DFT results

clean (110) surface of molybdenum, C atom (in C3H9Si; bonded to 3 H and Si, and to Mo of the surface; one of 2 alike) of the adsorbed product of the step SiMe3(NMe2) → SiMe3* + NMe2*, coverage 0.89 × 10¹⁴ cm⁻² by r2SCAN+rVV10 (remark: the product may have lower forms) -> shortest C–H bond 1.09 angstrom, maximum C–H bond length 1.13 angstrom, bonded C–Si distance 1.92 angstrom, d(C–Mo_surf) 2.64 angstrom, vertical distance above the highest heavy atom of the adsorbate-free surface 2.7 angstrom
hydroxylated wurtzite ZnO(0001), with 5.6 bridging OH per nm², C atom (in C3H9Si; bonded to 3 H and Si; one of 3 alike) of the adsorbed product of the step O-H* + SiMe3(NMe2) → O-SiMe3* + HNMe2, coverage 0.92 per nm² by r2SCAN+rVV10 (remark: the slab has an unscreened polarization field; the product may have lower forms) -> shortest C–H bond 1.09 angstrom, maximum C–H bond length 1.10 angstrom, bonded C–Si distance 1.88 angstrom, vertical distance above the highest heavy atom of the adsorbate-free surface 1.7 angstrom
bare a-InGaZnO4, C atom (in C2H5; bonded to 3 H and C) of reacted ZnEt2 (split into C2H5Zn (on O) and C2H5 (on In)), coverage 0.86 × 10¹⁴ cm⁻² by r2SCAN+rVV10 (remark: one small patch, and a learned potential made the glass; other products may be lower) -> shortest C–H bond 1.09 angstrom, maximum C–H bond length 1.10 angstrom, r(C-C) 1.53 angstrom, vertical distance above the highest heavy atom of the adsorbate-free surface 0.9 angstrom
OH-terminated α-quartz SiO2(0001) with 9.7 OH nm⁻² as geminal silanols, C atom (in C12H33HfN4; bonded to 2 H, N and C; C-N 1.45 Å, C-C 1.53 Å; one of 3 alike) of reacted Hf(NEtMe)4 (turned into C12H33HfN4 (with H from the slab, on O)), coverage 0.70 × 10¹⁴ cm⁻² by r2SCAN+rVV10 (remark: other products may be lower) -> shortest C–H bond 1.09 angstrom, maximum C–H bond length 1.10 angstrom, vertical distance above the highest heavy atom of the adsorbate-free surface 5.5 angstrom
bare RuAl(110), C atom (in C8H10O2Ru; bonded to 3 H and C; one of 2 alike) of reacted tricarbonyl(2,3-dimethylbutadiene)ruthenium (split into C8H10O2Ru (on Al and Ru) and CO (on Ru)), coverage 1.00 per nm² by r2SCAN+rVV10 (remark: other products may be lower) -> shortest C–H bond 1.09 angstrom, maximum C–H bond length 1.10 angstrom, r(C-C) 1.50 angstrom, vertical distance above the highest heavy atom of the adsorbate-free surface 4.9 angstrom
clean (111) surface of iridium, C atom (in C3H9Si; bonded to 3 H and Si; one of 3 alike) of the adsorbed product of the step SiHMe3 → SiMe3* + H*, coverage 0.98 × 10¹⁴ cm⁻² by r2SCAN+rVV10 (remark: the product may have lower forms) -> shortest C–H bond 1.09 angstrom, maximum C–H bond length 1.10 angstrom, bonded C–Si distance 1.88 angstrom, vertical distance above the highest heavy atom of the adsorbate-free surface 3.3 angstrom
bare TiN(100), C atom (bonded to 3 H and N; one of 2 alike) of intact adsorbed HNMe2, coverage 0.86 per nm² by r2SCAN+rVV10 -> shortest C–H bond 1.09 angstrom, maximum C–H bond length 1.10 angstrom, bonded C–N distance 1.47 angstrom, vertical distance above the highest heavy atom of the adsorbate-free surface 2.9 angstrom
Ru(0001), with a quarter layer of O in hcp hollows (2×2), C atom (bonded to 2 H, N and C; C-N 1.41 Å, C-C 1.52 Å) of intact adsorbed trimethyl(pyrrolidino)silane, coverage 0.99 per nm² by r2SCAN+rVV10 -> shortest C–H bond 1.09 angstrom, maximum C–H bond length 1.20 angstrom, vertical distance above the highest heavy atom of the adsorbate-free surface 1.9 angstrom
bare (100)-oriented silicon surface with asymmetric dimers in a primitive (2×2) pattern, C atom (in C9H17HfN2; bonded to 3 H and N; one of 4 alike) of the adsorbed product of the step HfCp(NMe2)3 → Hf(C5H5)(NMe2)2* + NMe2*, coverage 0.85 × 10¹⁴ cm⁻² by r2SCAN+rVV10 (remark: the product may have lower forms) -> shortest C–H bond 1.09 angstrom, maximum C–H bond length 1.10 angstrom, bonded C–N distance 1.48 angstrom, vertical distance above the highest heavy atom of the adsorbate-free surface 1.2 angstrom
bare (10-10) face of AlN, C atom (in CH3; bonded to 3 H, and to Al of the surface) of reacted AlMe2Cl (split into CH3AlCl (on Al and N) and CH3 (on Al)), coverage 1.08 × 10¹⁴ cm⁻² by r2SCAN+rVV10 (remark: other products may be lower) -> shortest C–H bond 1.09 angstrom, maximum C–H bond length 1.10 angstrom, d(C–Al_surf) 1.97 angstrom, vertical distance above the highest heavy atom of the adsorbate-free surface 2.0 angstrom
clean (110) surface of tungsten, C atom (bonded to 2 H, C and S) of intact adsorbed EtSH, coverage 0.88 × 10¹⁴ cm⁻² by r2SCAN+rVV10 (remark: at best metastable, as a reacted form is lower) -> shortest C–H bond 1.09 angstrom, maximum C–H bond length 1.10 angstrom, r(C-C) 1.51 angstrom, bonded C–S distance 1.84 angstrom, vertical distance above the highest heavy atom of the adsorbate-free surface 3.3 angstrom
bare NiAl(110), C atom (bonded to 3 H and C; one of 2 alike) of intact adsorbed acetone, coverage 1.08 per nm² by r2SCAN+rVV10 -> shortest C–H bond 1.09 angstrom, maximum C–H bond length 1.10 angstrom, r(C-C) 1.51 angstrom, vertical distance above the highest heavy atom of the adsorbate-free surface 2.7 angstrom
hydroxylated m-HfO2(-111) slab with 2.3 singly coordinated and 2.3 bridge-bonded OH groups per nm² of surface, C atom (in C9H24HfN3; bonded to 2 H, N and C; one of 3 alike) of the adsorbed product of the step O-H* + Hf(NEtMe)4 → O-Hf(NEtMe)3* + HNEtMe, coverage 0.76 × 10¹⁴ cm⁻² by r2SCAN+rVV10 (remark: the product may have lower forms) -> shortest C–H bond 1.09 angstrom, maximum C–H bond length 1.10 angstrom, bonded C–N distance 1.48 angstrom, r(C-C) 1.52 angstrom, vertical distance above the highest heavy atom of the adsorbate-free surface 1.3 angstrom
bare a-Al2O3, C atom (in C2H6Al; bonded to 3 H and Al, and to Al of the surface) of reacted AlMe3 (split into C2H6Al (on Al and O) and CH3 (on Al)), coverage 0.90 × 10¹⁴ cm⁻² by r2SCAN+rVV10 (remark: one small patch, and a learned potential made the glass; other products may be lower) -> shortest C–H bond 1.09 angstrom, maximum C–H bond length 1.10 angstrom, bonded C–Al distance 2.06 angstrom, d(C–Al_surf) 2.19 angstrom, vertical distance above the highest heavy atom of the adsorbate-free surface 1.5 angstrom
clean (111) surface of copper, C atom (bonded to 3 H and N; one of 3 alike) of intact adsorbed NMe3, coverage 1.14 × 10¹⁴ cm⁻² by r2SCAN+rVV10 -> shortest C–H bond 1.09 angstrom, maximum C–H bond length 1.10 angstrom, bonded C–N distance 1.47 angstrom, vertical distance above the highest heavy atom of the adsorbate-free surface 2.9 angstrom
gaseous tris(dimethylamido)(isopropyl)tin (Sn(iPr)(NMe2)3), C atom (bonded to 3 H and C; one of 2 alike), isolated-molecule calculation by r2SCAN+rVV10 -> shortest C–H bond 1.09 angstrom, maximum C–H bond length 1.10 angstrom, r(C-C) 1.53 angstrom
Si0.5Ge0.5(100)-(2×1):H with one H per dimer atom, C atom (in CH3O2; bonded to 2 H and 2 O) of reacted HCOOH (turned into CH3O2 (with H from the slab, on Si)), coverage 0.82 × 10¹⁴ cm⁻² by r2SCAN+rVV10 (remark: one random arrangement of the alloy; other products may be lower) -> shortest C–H bond 1.09 angstrom, maximum C–H bond length 1.10 angstrom, shortest C–O bond 1.40 angstrom, maximum C–O bond length 1.42 angstrom, vertical distance above the highest heavy atom of the adsorbate-free surface 2.3 angstrom
gaseous bis(tert-butylimido)bis(dimethylamido)tungsten (W(NtBu)2(NMe2)2), C atom (bonded to 3 H and N; one of 4 alike), isolated-molecule calculation by r2SCAN+rVV10 -> shortest C–H bond 1.09 angstrom, maximum C–H bond length 1.10 angstrom, bonded C–N distance 1.45 angstrom
gaseous 2-dimethylaminoethanol (Hdmae), C atom (bonded to 3 H and N; one of 2 alike), isolated-molecule calculation by r2SCAN+rVV10 -> shortest C–H bond 1.09 angstrom, maximum C–H bond length 1.10 angstrom, bonded C–N distance 1.45 angstrom
clean C54-TiSi2(001), C atom (in C2H6AlCl; bonded to 3 H and Al, and to Ti of the surface; one of 2 alike) of reacted AlMe2Cl (inserted into a surface bond), coverage 0.64 × 10¹⁴ cm⁻² by r2SCAN+rVV10 (remark: the thin slab distorts; the surface is metastable, as it has a lower form; other products may be lower) -> shortest C–H bond 1.09 angstrom, maximum C–H bond length 1.11 angstrom, bonded C–Al distance 2.04 angstrom, d(C–Ti_surf) 2.60 angstrom, vertical distance above the highest heavy atom of the adsorbate-free surface 2.5 angstrom
clean NiSi(010) (Pnma setting, b the shortest axis), C atom (bonded to 3 H and Ga, and to Ni of the surface) of intact adsorbed GaMe3, coverage 0.89 × 10¹⁴ cm⁻² by r2SCAN+rVV10 (remark: the thin slab distorts; the surface is metastable, as it has a lower form; at best metastable, as a reacted form is lower) -> shortest C–H bond 1.09 angstrom, maximum C–H bond length 1.10 angstrom, bonded C–Ga distance 2.22 angstrom, d(C–Ni_surf) 2.10 angstrom, vertical distance above the highest heavy atom of the adsorbate-free surface 2.5 angstrom
gaseous methylhydrazine (MeNHNH2), C atom (bonded to 3 H and N), isolated-molecule calculation by r2SCAN+rVV10 -> shortest C–H bond 1.09 angstrom, maximum C–H bond length 1.10 angstrom, bonded C–N distance 1.45 angstrom
beta-Si3N4 (0001) (clean surface), C atom (bonded to 3 H and N; one of 8 alike) of intact adsorbed Hf(NMe2)4, coverage 0.67 × 10¹⁴ cm⁻² by r2SCAN+rVV10 (remark: the surface is metastable, as it has a lower form; partly dissociated, with a bond stretched by over 18%) -> shortest C–H bond 1.08 angstrom, maximum C–H bond length 1.10 angstrom, bonded C–N distance 1.45 angstrom, vertical distance above the highest heavy atom of the adsorbate-free surface 4.2 angstrom